Calculated properties

CuSi₂P₃ (space group Cc, #9) by DD-r2SCANH with spin-orbit coupling -> calculated energy gap 0.90 eV
chalcopyrite InAlAs2 (space group I-42d) by r2SCAN meta-GGA -> G-modulus 36 GPa, modulus of elasticity 92 GPa
SrAg2GeS4 (space group I222) by r2SCAN meta-GGA -> E_f -0.89 eV/atom
Sc2Zr7N10 (space group Cmcm) by r2SCAN meta-GGA -> E_f -1.96 eV/atom
CoGe (space group Pnma) by r2SCAN meta-GGA -> E_f -0.10 eV/atom
Ir₅B₂P (space group I4/mcm, #140) by r2SCAN meta-GGA -> E_f -0.01 eV/atom
Ti₁₂Si₁₇As₇ (space group Amm2, #38) by r2SCAN meta-GGA -> K0 135 GPa
LaMnSbO6 (space group P312), neutral O vacancy by r2SCAN+U -> change in total supercell magnetisation on introducing a vacancy 0.00 μ_B
TaNb₃In₁₀ (space group Amm2, #38) by r2SCAN meta-GGA -> average volume per atom 21.6 Å³ per atom
NaLaTi3Bi5 (space group C2/m) by r2SCAN+rVV10 -> G-modulus 17 GPa, modulus of elasticity 45 GPa
Na2Ta5N8 (space group P2/m) by r2SCAN meta-GGA -> average volume per atom 11.7 Å³ per atom
Cs₂Cu₃O₄ (space group C2/m, #12) by r2SCAN+U+rVV10 -> density ρ 5.27 g/cc, E_compound − E_competing phases 44 meV/atom, total density of states (TDOS) at EF 0.11 per eV per atom
(101̄1) LuPtP surface (space group P6̄m2, #187) by r2SCAN meta-GGA -> E_surf 1.24 J m⁻²
Th₃As₃Te (space group R3c, #161) by r2SCAN meta-GGA -> average volume per atom 26.5 Å³ per atom
BaPbAlSbO6 (space group F-43m), (110) surface by r2SCAN meta-GGA (remark: may be polar) -> E_surf 2.14 J m⁻²
(131) LiCa₂YMg₂S₆ surface (space group C2/m, #12) by r2SCAN+rVV10 -> VBM depth below vacuum 5.38 eV
Ni29Ir2O32 (space group Cm) by r2SCAN+U -> largest atomic magnetic moment 1.68 μ_B, saturation magnetization 0.04 T, FM stabilisation energy against the most favourable competing order -96 meV per magnetic atom
BaSrSi2N4 (space group Pbca) by r2SCAN+rVV10 -> E_f -1.38 eV/atom
Na₃Ca₂NbO₆ (space group Fddd, #70), neutral vacant Nb site (VNb), in the niobium-rich limit by DFT (PBEsol) -> energy of formation 15.57 eV
Sr₂HfZrO₆ (space group P2₁/c, #14) by r2SCAN meta-GGA -> E_f -3.62 eV/atom
HfHgB (space group P3̄m1, #164) by r2SCAN meta-GGA -> density ρ 13.80 g/cc, cohesive energy 4.92 eV/atom, total density of states (TDOS) at EF 0.187 per eV per atom
Ba10V6O25 (space group P-6) by r2SCAN+rVV10 -> density ρ 4.69 g/cc, E_compound − E_competing phases 39 meV/atom, cohesive energy 6.13 eV/atom
Y₂O₃ (space group P4₂/nmc, #137) by r2SCAN meta-GGA -> E_f -3.71 eV/atom [measured: Y2O3 (Ia-3): formation enthalpy = -1905.3 kJ/mol, or -3.9494 eV/atom (298 K)]
Y₃O₃SeF (space group R3̄m, #166) by r2SCAN+rVV10 -> magnetic moment per atom 0.00 μ_B/atom
HfGeO₄ (space group I4₁/amd, #141) by r2SCAN meta-GGA -> density ρ 7.52 g/cc, E_compound − E_competing phases 20 meV/atom, cohesive energy 6.41 eV/atom
Ba3GeO5 (space group I4/mcm) by r2SCAN meta-GGA -> density ρ 6.02 g/cc, E_compound − E_competing phases -9 meV/atom, cohesive energy 5.42 eV/atom [measured: Ba3GeO5 (tetragonal): density = 5.79 g/cm³]
(0001) Zr₈Si₂C₇ surface (space group P3̄m1, #164) by r2SCAN meta-GGA -> E_surf 1.68 J m⁻²
Fe₂Co₄Pt₉Al (space group P4/mmm, #123) by r2SCAN meta-GGA (remark: the magnetic order is undecided) -> largest atomic magnetic moment 3.43 μ_B, modulus of the electron spin polarization P(EF) 45 %
(0001) CsRbPt surface (space group P6₃/mmc, #194) by r2SCAN+rVV10 -> E_surf 0.33 J m⁻²
PtRuTe₄ (space group P2₁/c, #14) by r2SCAN+rVV10 -> E_f -0.31 eV/atom
(101) Ge₂Se₃S surface (space group I2₁2₁2₁, #24) by band alignment in G0W0 (on r2SCAN's bands) (remark: about 1.1 eV less on a face of like energy) -> ionisation energy of the most stable surface (G₀W₀) 7.22 eV, G0W0 electron affinity 5.15 eV
Ag₈In₈SbTe₇S₇I (space group P1, #1) by HSEsol -> calculated energy gap 0.95 eV